Simulation summary

According to HSEsol, a (0 1 0) slab of Pb5 S2 Se1 Te2 (Imm2, orthorhombic) (12.4 Å thick) has a calculated band gap E$_g$ of 1.53 eV.
According to PET-MAD-S 1.6 (machine-learned potential), a (11$\bar{2}$0) slab of O6 Pb1 Ra1 Te1 (P312, trigonal) (5.5 Å thick) has a γ$_{surf}$ of 0.97 J m-2.
At the LDA level, a two-dimensional crystal of Ge1 S1 Se1 (P2$_1$/c, monoclinic) (number of layers: 1) shows an E$_{vac}$ − E$_{CBM}$ of 4.01 eV.
According to PBEsol, neutral Nb$_{\mathrm{Al}}$ in Al1 Hf2 Nb1 (P4/mmm, tetragonal) (32 atoms/cell) has a density of states N(E) averaged over approximately E$_F$ ± 0.4 eV of 1.005 states/eV per atom.
According to HSE06, a neutral Te-on-Se antisite in YAgSeTe (Cmm2) (32-atom cell, from the pure elements) (remark: doubtful: it includes the strain energy of another functional's geometry) has a formation energy of 0.66 eV.
According to PBEsol, a (0 1 0) slab of H1 Li1 Nd2 O3 (Immm, orthorhombic) (5.5 Å thick) has a net magnetic moment μ of 0.86 Bohr magnetons per atom.
At the rev-vdW-DF2 level, the (010) surface of LaAs2 (P21/c) (10.2 Å film) (remark: doubtful) shows a WF of 3.48 eV.
According to r²SCAN, K$_{\mathrm{La}}$ in Au1 La1 Si1 (P$\bar{6}$m2, hexagonal) (substitution level 1/8) has a unit-cell edge length a of 4.319 Å, a length of lattice vector c of 4.380 Å, an average distance from the dopant site to its 12 nearest neighbors of 3.358 Å and a ΔV/V (per-atom volumes) of 0.849 %.
At the PBEsol level, V substituting for Cr in Ti2CrIr2CoGa2 (P-4m2) (1 in 4) (remark: doubtful) shows a density of states N(E) averaged over approximately E$_F$ ± 0.4 eV of 0.476 states/eV per atom, a spin polarisation near the Fermi level of 48.12 %, a cell spin magnetic moment of 1.192 Bohr magnetons and a largest on-site spin moment of 2.156 Bohr magnetons.
At the r2SCAN+D3(BJ) level, Sn$_{\mathrm{Sb}}$ in As1 Ga3 P1 Sb1 (P2$_1$, monoclinic) (substitution level 1/8) (remark: doubtful) shows a substitution energy E$_{sub}$ of 0.84 eV.
According to vdW-DF-cx, neutral Li$_{\mathrm{i}}$ in Li2 Na2 O4 Zr1 (C2/m, monoclinic) (27 atoms/cell) (remark: doubtful) has a cell spin magnetic moment of 0.003 Bohr magnetons and a largest on-site spin moment of 0.000 Bohr magnetons.
At the r²SCAN level, Se8 Ti7 Zr1 (Cm, monoclinic) shows a density of states N(E) averaged over approximately E$_F$ ± 0.4 eV of 0.547 states/eV per atom.
According to rVV10, a sheet of Sn2Ge2S3Se5 (Pm) (1 layer) (remark: doubtful: the gap is so narrow that the bands may be inverted) has an electron effective mass m* of 0.38 mₑ.
According to r²SCAN, Au3In2Sb (Cmcm) has a density of states N(E) averaged over approximately E$_F$ ± 0.4 eV of 0.348 states/eV per atom.
At the PBEsol level, Ga substituting for Zn in BaZnP2O7 (P-1) (1 in 4) shows a cell spin magnetic moment of 1 Bohr magnetons and a largest on-site spin moment of 0.254 Bohr magnetons.
At the PBEsol+DMFT level, neutral V$_{\mathrm{Mn}}$ in Ba1 Ca1 Mn2 O5 (P4/mmm, tetragonal) (36 atoms/cell) (remark: not the ground state) shows a maximum long-time d-shell magnetic moment in the paramagnetic phase of 3.786 Bohr magnetons and a largest instantaneous d-electron local moment of 3.893 Bohr magnetons.
According to r2SCAN+rVV10, a (0 1 0) slab of Ag1 Al3 (Pmmn, orthorhombic) (4.0 Å thick) has a calculated band gap E$_g$ of 0.00 eV.
According to N12, a (11$\bar{2}$0) slab of Al1 In1 Sc1 (P$\bar{6}$m2, hexagonal) (7.0 Å thick) has a γ$_{surf}$ of 1.18 J m-2.
At the HSEsol level, the (10-11) surface of HfCu2 (P6/mmm) (20.1 Å film) shows a density of states N(E) averaged over approximately E$_F$ ± 0.2 eV of 0.444 states/eV per atom.
At the HSE06 level, Ge2 H3 In3 Sn1 Sr3 (R3, rhombohedral) (remark: doubtful: it includes the strain energy of another functional's geometry) shows a mixing energy relative to SrInGeH and SrInSnH in the P3m1 structure of 2.315 meV per atom.
According to r²SCAN, a (100)-oriented slab of Hf1 O8 Ti2 W1 (~10 Å thick ({100} of the parent tetragonal lattice)) (remark: doubtful: the cell isn't fully relaxed) has a WF of 4.89 eV.
According to LDA, Ge$_{\mathrm{Sn}}$ in Ag1 Sn1 Zn1 Zr1 (Pmmm, orthorhombic) (substitution level 1/8) (remark: doubtful: it includes the strain energy of another functional's geometry) has a substitution energy E$_{sub}$ of -0.15 eV.
At the r2SCAN-L level, P substituting for S in Ag3SF2 (C2/m) (1 in 5) shows a density of states N(E) averaged over approximately E$_F$ ± 0.4 eV of 0.243 states/eV per atom.
At the r²SCAN level, Al2 C1 Ga1 (P6$_3$/mmc, hexagonal) shows a unit-cell edge length a of 3.052 Å, a length of lattice vector c of 13.22 Å, a mass density of 4.226 g/cc, an average nearest-neighbor distance ⟨d$_{NN}$⟩ of 2.252 Å and a minimum interatomic distance of 2.045 Å.